{"formula": "Nb2NiS4 (niobium nickel sulfide)", "sg": "C2/m, #12", "xc": "HSE", "theoretical E_gap [eV]": 0.00}
{"formula": "FrRbAg2Te2 (francium rubidium silver telluride)", "sg": "P-3m1, #164", "xc": "r²SCAN+rVV10", "ab-plane hole mass [m_0]": 0.26, "hole effective mass along c [m_0]": 6.1}
{"formula": "Ba2IrZn3Sn4 intermetallic", "sg": "P-4m2, #115", "xc": "r²SCAN", "mean Bader basin volume V_Bader of Ba [Å^3]": 27.0, "mean Bader basin volume V_Bader of Ir [Å^3]": 27.4, "mean Bader basin volume V_Bader of Zn [Å^3]": 19.3, "mean Bader basin volume V_Bader of Sn [Å^3]": 27.8}
{"formula": "K5UO5 (potassium uranium oxide)", "sg": "C2/m, #12", "xc": "r²SCAN+U", "me* along b [m_0]": 0.71, "electron effective mass at 7° from the c axis [m_0]": 0.99, "effective mass of conduction electrons along a direction inclined 7° to the reciprocal lattice vector a* [m_0]": 1.3}
{"formula": "C20H20F6O4PS8", "sg": "P-1, #2", "xc": "r²SCAN+rVV10", "Bader partial charge averaged over C sites [e]": 0.09, "Bader partial charge averaged over H sites [e]": 0.07, "Bader partial charge averaged over P sites [e]": 4.00, "Bader partial charge averaged over O sites [e]": -1.12, "Bader partial charge averaged over S sites [e]": 0.29, "Bader partial charge averaged over F sites [e]": -0.83}
{"formula": "SrFe2Si2", "sg": "Fddd", "xc": "r²SCAN", "mean Bader basin volume V_Bader of Sr [Å^3]": 18.2, "mean Bader basin volume V_Bader of Fe [Å^3]": 15.7, "mean Bader basin volume V_Bader of Si [Å^3]": 20.2}
{"formula": "CuMgPdO4 (copper magnesium palladium oxide)", "sg": "Imma, #74", "xc": "r²SCAN", "ratio of bulk to shear moduli (K/G)": 3.22, "longitudinal speed of sound [km s⁻¹]": 6.32, "transverse wave speed cT [km s⁻¹]": 2.96, "average sound velocity [km s⁻¹]": 3.34, "Debye temperature θD [K]": 446, "minimum lattice thermal conductivity κ_min [W m-1 K-1]": 1.4}
{"formula": "BaSrZnAl intermetallic", "sg": "R3m, #160", "xc": "r²SCAN+rVV10", "bulk modulus (K) [GPa]": 17.0}
{"formula": "Ba2Sb (barium antimonide)", "sg": "I4/mmm, #139", "xc": "r²SCAN+rVV10", "Bader partial charge averaged over Ba sites [e]": 0.97, "Bader partial charge averaged over Sb sites [e]": -1.93}
{"formula": "ScAu2Sb (scandium gold antimonide)", "sg": "P4/mmm, #123", "xc": "r²SCAN", "remark": "metallic, and in good metals electrons carry most of the heat", "ratio of bulk to shear moduli (K/G)": 4.35, "longitudinal speed of sound [km s⁻¹]": 3.41, "transverse wave speed cT [km s⁻¹]": 1.43, "average sound velocity [km s⁻¹]": 1.62, "Debye temperature θD [K]": 178, "minimum lattice thermal conductivity κ_min [W m-1 K-1]": 0.48}
{"formula": "ZrCu2Ag", "sg": "Fm-3m", "xc": "r²SCAN", "bulk modulus B [GPa]": 137}
{"formula": "Mn2Pd5Au intermetallic", "sg": "Pbam, #55", "xc": "r²SCAN", "mean Bader basin volume V_Bader of Mn [Å^3]": 10.9, "mean Bader basin volume V_Bader of Pd [Å^3]": 16.2, "mean Bader basin volume V_Bader of Au [Å^3]": 18.4}
{"formula": "KCuCdF6", "sg": "Imma", "xc": "r²SCAN", "Bader partial charge averaged over K sites [e]": 0.92, "Bader partial charge averaged over Cu sites [e]": 1.75, "Bader partial charge averaged over Cd sites [e]": 1.52, "Bader partial charge averaged over F sites [e]": -0.70}
{"formula": "Mg2IrZn3", "sg": "R-3m", "xc": "r²SCAN", "G [GPa]": 65.4, "Young's modulus E [GPa]": 164, "Poisson's ratio σ": 0.26, "D_calc [g/cm3]": 7.74, "bulk modulus (K) [GPa]": 111, "Ranganathan–Ostoja-Starzewski anisotropy index": 0.37}
{"formula": "Cs3CmF6", "sg": "P21/c", "xc": "r²SCAN", "dNN(Cm–F) [Å]": 2.28, "nearest-neighbour Cs–F distance [Å]": 2.90}
{"formula": "W3MoTe8 (tungsten molybdenum telluride)", "sg": "P-6m2, #187", "xc": "r²SCAN+rVV10", "valence-band separation Ev1 − Ev2 [eV]": 0.04}
{"formula": "Ba1 Ge1 Te3", "sg": "C2/m, #12", "xc": "r²SCAN+rVV10", "G [GPa]": 7.3, "Young's modulus E [GPa]": 20.0, "Poisson's ratio σ": 0.37, "D_calc [g/cm3]": 5.45, "bulk modulus (K) [GPa]": 23.1, "Ranganathan–Ostoja-Starzewski anisotropy index": 12}
{"formula": "P3 Se2 Te1 Y6", "sg": "C2/m, #12", "xc": "r²SCAN", "ε2^inter(0.5 eV)": 11, "ε2^inter(0.75 eV)": 3.5, "ε2^inter(1 eV)": 1.7, "ε2^inter(1.25 eV)": 2.3, "ε2^inter(1.5 eV)": 6.8, "ε2^inter(2 eV)": 2.3}
{"formula": "Na3IrH6 (sodium iridium hydride)", "sg": "Pnma, #62", "xc": "r²SCAN", "bulk modulus B [GPa]": 32}
{"formula": "C2 Eu1 N2 S2", "sg": "C2/c, #15", "xc": "r²SCAN", "mean Bader basin volume V_Bader of Eu [Å^3]": 19.5, "mean Bader basin volume V_Bader of C [Å^3]": 10.0, "mean Bader basin volume V_Bader of N [Å^3]": 17.7, "mean Bader basin volume V_Bader of S [Å^3]": 27.0}
{"formula": "ZrMn6Ge6 (zirconium manganese germanide)", "sg": "Immm, #71", "xc": "r²SCAN", "spontaneous magnetization [T]": 0.86, "spin polarisation P(EF) [%]": -7}
{"formula": "TlPbUCl6 (thallium lead uranium chloride)", "sg": "P-31c, #163", "xc": "r²SCAN+U shifted to the HSE06 gap", "long-wavelength refractive index": 1.85, "high-frequency relative permittivity": 3.41, "n(589 nm)": 1.91, "optical birefringence (λ → ∞)": 0.050, "birefringence at a wavelength of 589 nm": 0.059, "Abbe no.": 15}
{"formula": "Rb2CdSnTe4 (rubidium cadmium tin telluride)", "sg": "I-42m, #121", "xc": "r²SCAN+rVV10", "effective mass of electrons [m_0]": 0.36}
{"formula": "SrAg5Te4 (strontium silver telluride)", "sg": "Immm, #71", "xc": "r²SCAN+rVV10", "ε2^inter(0.5 eV)": 18, "ε2^inter(0.75 eV)": 8.2, "ε2^inter(1 eV)": 5.9, "ε2^inter(1.25 eV)": 2.9, "ε2^inter(1.5 eV)": 1.8, "ε2^inter(2 eV)": 2.8}